Simulation summary

formula & functional & remark & result \\
\hline
junction between PbHf$_{0.25}$Sn$_{0.75}$O$_3$ and BaSn$_{0.5}$Ge$_{0.5}$O$_3$ grown on PbHf$_{0.25}$Sn$_{0.75}$O$_3$(001) & a dielectric-dependent hybrid + spin-orbit coupling & - & VBO (PbHf$_{0.25}$Sn$_{0.75}$O$_3$ − BaSn$_{0.5}$Ge$_{0.5}$O$_3$) 0.650 eV; theoretical E$_g$(PbHf$_{0.25}$Sn$_{0.75}$O$_3$) 3.80 eV; theoretical E$_g$(BaSn$_{0.5}$Ge$_{0.5}$O$_3$) 1.74 eV \\
Mg0.375Zn0.625O/ZnO on ZnO(10−10) & HSE06 + spin-orbit coupling & this method failed a lab check: barrier for holes & VBO (Mg$_{0.375}$Zn$_{0.625}$O − ZnO) -0.368 eV \\